Hf₆Ag₂Hg₄N₃ (space group #12), (132̄)-oriented surface; DFT-r2SCAN; E_vac − EF 3.84 eV
Mn₃B (space group #63), (131)-oriented surface; DFT-r2SCAN; E_vac − EF 4.26 eV
Nb₄C₃ (space group #15), (131̄)-oriented surface; r2SCAN+rVV10; E_vac − EF 3.52 eV
Zr₆GeSb (space group #81), (001)-oriented surface; DFT-r2SCAN; E_vac − EF 3.29 eV
Ti2WNi (space group Fm-3m), (331) surface, no spin; DFT-PBEsol; E_vac − EF 4.26 eV
Sc₄SnO (space group #15), (100)-oriented surface; DFT-r2SCAN; E_vac − EF 4.20 eV
V₂Mo₄N₇ (space group #193), (0001)-oriented surface; DFT-r2SCAN; E_vac − EF 3.25 eV
MnP-type NiSi, (012)-oriented surface, ISPIN = 1; DFT-PBEsol; E_vac − EF 4.69 eV [experiment: NiSi (Pnma): work function = 4.84 eV]
Fe₃Ga₂ (space group #139), (103)-oriented surface; DFT-r2SCAN; E_vac − EF 4.25 eV
YVRu₂ (space group #225), (311)-oriented surface; DFT-r2SCAN; E_vac − EF 2.99 eV
Ca₃Pd₁₂Ag (space group #229), (111)-oriented surface; DFT-r2SCAN; E_vac − EF 3.96 eV
RhCuAs (space group #62), (001)-oriented surface; DFT-r2SCAN; E_vac − EF 4.63 eV
NiPtCuIn (space group #47), (111)-oriented surface, ISPIN = 1; DFT-r2SCAN; E_vac − EF 4.75 eV
TiCoGa₄Al (space group #123), (101)-oriented surface, ISPIN = 1; r2SCAN+rVV10; E_vac − EF 4.15 eV
Ta₆NbPdSe (space group #129), (001)-oriented surface; rev-vdW-DF2; E_vac − EF 4.11 eV
Fe₂Pt₃Al (space group #11), (201̄)-oriented surface; DFT-r2SCAN; E_vac − EF 4.89 eV
CoRhZnTe (space group #115), (001)-oriented surface; DFT-r2SCAN; E_vac − EF 4.42 eV
TaV₂C₂ (space group #166), (011̄5)-oriented surface; DFT-r2SCAN; E_vac − EF 4.12 eV
ZrNiSi₂ (space group #129), (111)-oriented surface; DFT-r2SCAN; E_vac − EF 4.38 eV
Ta2Co2GeSi (space group P21/m), (001) surface, no spin; DFT-r2SCAN; E_vac − EF 4.51 eV
RhGe (space group Pnma), (111) surface; DFT-r2SCAN; E_vac − EF 4.44 eV
Gd₂C (space group #164), (0001)-oriented surface; DFT-r2SCAN; E_vac − EF 3.47 eV
TaW₂Mo₂ (space group #166), (101̄1)-oriented surface; DFT-r2SCAN; E_vac − EF 3.67 eV
Bi₂Cu₄Sc₃O₆ (space group #164), (0001)-oriented surface; DFT-r2SCAN; E_vac − EF 4.21 eV